* Ti6VMoC4 (space group R3m, No. 160): HSE03+SOC density of states N(E) averaged over approximately EF ± 0.4 eV 0.565 states/eV per atom
* SrHOI (space group P63mc, No. 186): r²SCAN+D4 heat of formation -2.12 eV per atom